Simulation summary

At the HSE06 level, a La_Hf-H_i pair in hafnon (HfSiO4) (charge +2, spin 1, about C1 symmetry, nucleus: H with 1 O at 0.99 Å and 1 La at 2.65 Å, part of the defect, 6.68 Å from the atom with the most spin) (remark: the defect's images may have set the spin's place) shows a ¹H isotropic hyperfine coupling constant of -0.03 MHz, an electron–nuclear dipolar coupling A_dip of ¹H (A∥ = A_iso + 2A_dip) of 0.17 MHz and a Voronoi spin population of the atom of 0.000 electrons.

According to r2SCAN on HSE06 geometries, H_i in zircon-type ZrSiO4 (charge 0, spin 1/2, about C1 symmetry, nucleus: H with 1 O at 0.99 Å and 1 Zr at 2.53 Å, part of the defect, 2.53 Å from the atom with the most spin) (remark: this charge is never the stable one) has a ¹H isotropic hyperfine coupling constant of 8.14 MHz, an electron–nuclear dipolar coupling A_dip of ¹H (A∥ = A_iso + 2A_dip) of 4.13 MHz and a Voronoi spin population of the atom of 0.018 electrons.

According to HSE06, an Al_Zr-H_i pair in ordered Hf0.5Zr0.5O2 in Pc, monoclinic (polar orthorhombic phase, Hf and Zr in alternate (001) planes, charge +1, spin 1/2, about C1 symmetry, nucleus: H with 1 O at 0.98 Å and 1 Hf at 2.46 Å, part of the defect, 3.36 Å from the atom with the most spin) (remark: a lower, rearranged state exists) has a ¹H isotropic hyperfine coupling constant of 0.25 MHz, an electron–nuclear dipolar coupling A_dip of ¹H (A∥ = A_iso + 2A_dip) of 1.83 MHz and a Voronoi spin population of the atom of 0.001 electrons.

At the DD-PBE0 on HSE06 geometries level, Fe on Ga's site next to interstitial H in beta-Ga2O3 in C2/m (charge 0, spin 2, on the Ga site with 6 O at a mean 2.00 Å, about C1 symmetry, nucleus: H with 1 O at 0.99 Å, part of the defect, 3.01 Å from the atom with the most spin) shows a ¹H isotropic hyperfine coupling constant of 1.34 MHz, an electron–nuclear dipolar coupling A_dip of ¹H (A∥ = A_iso + 2A_dip) of 2.88 MHz and a Voronoi spin population of the atom of 0.004 electrons.

At the r2SCAN on HSE06 geometries level, a vacancy of Ge next to interstitial H in diamond-cubic Ge in Fd-3m (at the measured lattice, charge -2, spin 1/2, about Cs symmetry, nucleus: H with 1 Ge at 1.55 Å, part of the defect, 2.64 Å from the atom with the most spin) (remark: probably depends on the cell's size; sensitive to the k-mesh) shows a ¹H isotropic hyperfine coupling constant of -0.41 MHz, an electron–nuclear dipolar coupling A_dip of ¹H (A∥ = A_iso + 2A_dip) of -1.44 MHz and a Voronoi spin population of the atom of 0.024 electrons.

According to DD-PBE0 on HSE06 geometries, a Mg_Al-H_i pair in theta-Al2O3 in C2/m, monoclinic (charge -1, spin 1/2, on the Al site with 6 O at a mean 1.93 Å, about C1 symmetry, nucleus: H with 1 O at 1.43 Å, part of the defect and with the most spin) (remark: this charge is never the stable one) has a ¹H isotropic hyperfine coupling constant of 789 MHz, an electron–nuclear dipolar coupling A_dip of ¹H (A∥ = A_iso + 2A_dip) of 12.4 MHz and a Voronoi spin population of the atom of 0.505 electrons.

At the HSE06 level, Mg on B's site next to interstitial H in h-BN in P63/mmc (at the measured lattice, charge +1, spin 1/2, about C1 symmetry, nucleus: H with 1 N at 1.02 Å and 1 Mg at 2.12 Å, part of the defect, 2.28 Å from the atom with the most spin) shows a ¹H isotropic hyperfine coupling constant of 2.31 MHz, an electron–nuclear dipolar coupling A_dip of ¹H (A∥ = A_iso + 2A_dip) of 4.46 MHz, a Voronoi spin population of the atom of 0.009 electrons and a p contribution to the site's PAW-sphere spin magnetisation of -0.001 electrons.

According to DD-PBE0 on HSE06 geometries, a Si_Y-H_i pair in C-type Y2O3 (charge +1, spin 1/2, on the Y site with 6 O at a mean 2.28 Å, about C1 symmetry, nucleus: H with 1 O at 1.00 Å and 2 Y at 2.64 to 2.71 Å, part of the defect, 2.1 Å from the atom with the most spin) (remark: this charge is never the stable one) has a ¹H isotropic hyperfine coupling constant of -23.3 MHz, an electron–nuclear dipolar coupling A_dip of ¹H (A∥ = A_iso + 2A_dip) of 34.2 MHz and a Voronoi spin population of the atom of 0.246 electrons.

According to r2SCAN on HSE06 geometries, an Y_La-H_i pair in hexagonal La2O3 in P-3m1, trigonal (charge 0, spin 1/2, about Cs symmetry, nucleus: H with 6 O at 2.45 to 2.56 Å and 6 La at 2.72 to 2.77 Å, part of the defect and with the most spin) (remark: this charge is never the stable one) has a ¹H isotropic hyperfine coupling constant of 1127 MHz, an electron–nuclear dipolar coupling A_dip of ¹H (A∥ = A_iso + 2A_dip) of 2.37 MHz and a Voronoi spin population of the atom of 0.613 electrons.

According to r2SCAN on HSE06 geometries, a Li_Ga-H_i pair in GaN (charge 0, spin 1/2, about Cs symmetry, nucleus: H with 1 N at 1.01 Å and 1 Li at 1.90 Å, part of the defect, 2.82 Å from the atom with the most spin) has a ¹H isotropic hyperfine coupling constant of 0.25 MHz, an electron–nuclear dipolar coupling A_dip of ¹H (A∥ = A_iso + 2A_dip) of 2.48 MHz and a Voronoi spin population of the atom of 0.001 electrons.

At the r2SCAN on HSE06 geometries level, a Be_Si-H_i pair in 4H-SiC (4H polytype, charge 0, spin 1/2, on the quasi-cubic site of Si, about C1 symmetry, nucleus: H with 1 C at 1.08 Å, part of the defect, 2.45 Å from the atom with the most spin) shows a ¹H isotropic hyperfine coupling constant of 0.09 MHz, an electron–nuclear dipolar coupling A_dip of ¹H (A∥ = A_iso + 2A_dip) of 1.60 MHz and a Voronoi spin population of the atom of 0.003 electrons.

At the r2SCAN on HSE06 geometries level, a N_P-H_i pair in GaP (charge 0, spin 1/2, about C3v symmetry, nucleus: H with 1 N at 1.04 Å, part of the defect, 2.12 Å from the atom with the most spin) shows a ¹H isotropic hyperfine coupling constant of -31.9 MHz, an electron–nuclear dipolar coupling A_dip of ¹H (A∥ = A_iso + 2A_dip) of 26.1 MHz and a Voronoi spin population of the atom of 0.198 electrons.